Bi substituting for Zr (site 1 of 2) in Zr3Ti5N8 (R-3m) (16.7% Bi) was studied in r2SCAN+SOC, where its DOS within ~0.4 eV of EF equals 0.365 states/eV per atom.
the La1 Ni1 S3 Sc1(010) surface (P2₁/m, no. 11) (5.6 Å film) was studied in DFT (PBEsol), where its ionization energy equals 3.9 eV.
Within r2SCAN meta-GGA, the Ga3 Ir2 Rh1 Zr3(10-10) surface (P-62m, no. 189) (12.4 Å film) is found to have a work function of 4.1 eV.
Within r2SCAN meta-GGA, Sc8Co6GaGe (I4/mmm) is found to have a calculated Eg of 0.0 eV.
Within DFT (PBEsol), Cr3 Os2 S8 W3 (P1, no. 1) is found to have a bulk elastic modulus of 182 GPa.
Within r2SCAN meta-GGA, Ge substituting for Si in CaIr2Si (I41/amd) (1 in 8) is found to have an a of 4.163 Å, a length of lattice vector c of 33.51 Å, an average distance from the dopant site to its 5 nearest neighbors of 2.462 Å and a change in cell volume per atom of 0.653 %.
Mg1 Ni2 Sc3 (P4/mmm, no. 123) was studied in SevenNet-l3i5 (machine-learned potential) (remark: without LO-TO splitting), where its maximum zone-center phonon frequency (no LO-TO splitting) equals 254 1/cm.
Al on the Co site (AlCo) in B2 CoGa (1 in 16) was studied in WC, where its DOS within ~0.4 eV of EF equals 0.570 states/eV per atom, its spin polarization near the Fermi level equals 10.54 %, its total spin magnetic moment of the cell equals 3.985 μ_B and its maximum atom-resolved spin moment equals 0.386 μ_B.
Within DFT (PBEsol), Ni on the Co site (NiCo) in Co1 O2 Pt1 (R-3m, no. 166) (14.3% Ni) is found to have a DOS within ~0.4 eV of EF of 0.312 states/eV per atom, a spin polarization near the Fermi level of 23.11 %, a total spin magnetic moment of the cell of 1.216 μ_B and a maximum atom-resolved spin moment of 0.864 μ_B.
Within r2SCAN meta-GGA, Sr substituting for La in La2IrIn8 (Cmmm) (1 in 6) is found to have an a of 6.684 Å, a b of 6.708 Å, a length of lattice vector c of 12.41 Å, an average distance from the dopant site to its 13 nearest neighbors of 3.385 Å and a change in cell volume per atom of 0.226 %.
Within optPBE-vdW, ZrTiNi2Si2 (Amm2) is found to have a V/N of 15 Å3/atom.
Within DFT-LDA, the As2 Hf1 Mg1(11-20) surface (R-3m, no. 166) (7.6 Å film) (remark: doubtful: it includes the strain energy of another functional's geometry) is found to have a surface energy of 1.2 J m⁻².
the Ca1 Hf2 Ir2(100) surface (I4/mmm, no. 139) (8.8 Å film) was studied in r2SCAN meta-GGA, where its work function equals 3.4 eV.
Ag2CdGeTe3S (P1) was studied in HSE06 hybrid DFT, where its formation energy from the elements equals -0.3 eV/atom.
Al1 Fe2 Si1 (P4/mmm, no. 123) was studied in HSE06 hybrid DFT, where its DOS within ~0.2 eV of EF equals 0.258 states/eV per atom and its mean magnitude of the group velocity on the Fermi surface equals 6.254 10⁵ m/s.
Within rev-vdW-DF2, Pt1 S2 Se4 Sn2 (Cm, no. 8) is found to have a hole effective mass (harmonic mean over directions) of 0.442 m0.